Simulation summary

| Formula | Symmetry | System | Theory | Result |
|---|---|---|---|---|
| U2Zr | P6/mmm | - | OFR2 | E_f 0.13 eV/atom |
| Cs2SnBrCl3I2 | Aem2 | - | hybrid DFT (HSE06) | relative energy E_rel (reference: Fmm2 ordering) 2.428 meV per atom |
| Hf5Au3 | P4/mmm | - | hybrid DFT (HSE06) | electronic density of states near the Fermi level (within about 0.2 eV) 0.537 states/eV per atom |
| CdZnS2 | P3m1 | under biaxial strain of +2% in the (0001) plane, other dimensions fixed | DFT-PBEsol | hole conductivity effective mass (directional harmonic mean) 0.398 m₀; energy relative to the unstrained structure 6.958 meV per atom; ⟨σ∥⟩ (tension positive) 2.718 GPa |